First-principles data

Q: What does PBEsol give for Cd₄Zn₆Te₃SSe₆ (Pm, #6)?
A: The energy of mixing from Cd2Zn3S2Se3 and Cd2Zn3Te2Se3 in the R3m structure is 11.63 meV/atom.